DFT results

Q: What does vdW-DF3-opt2 give for tetragonal CuPd<sub>2</sub>Sc (I4/mmm)?
A: The mean atomic volume is 15.1 A^3/atom.

Task: estimate the SevenNet-0 (machine-learned potential) result for orthorhombic MoPd<sub>3</sub> (Pmmn).
Answer: mean atomic volume 15.3 A^3/atom

Task: estimate the DFT-r2SCAN result for tetragonal ordered AgGa<sub>0.5</sub>Al<sub>0.5</sub>S<sub>2</sub> (I-4).
Answer: harmonic mean of the directional hole effective masses 0.758 m_e

Q: What does DFT-HSE06 give for tetragonal ordered Hf<sub>0.5</sub>Zr<sub>0.5</sub>SnAs (P4mm)?
A: The enthalpy of formation is -0.57 eV/atom.